Calculated properties

compound, system, functional, remark, frozen-atom removal energy (to take neutral F far away with every atom frozen) [eV]
"hydroxylated monoclinic HfO2(001), with 7.6 bridging OH per nm², then modified (OH replaced by F: 0.9 per nm²)", "recoil ejection of F from the surface, kick along the outward normal to the F atom, which has 2 F-Hf bonds to the surface and lies 0.60 Å below the highest atom, 1.06 nm² cell at 0 K", RPBE on r²SCAN geometries, not checked against measurements, 6.74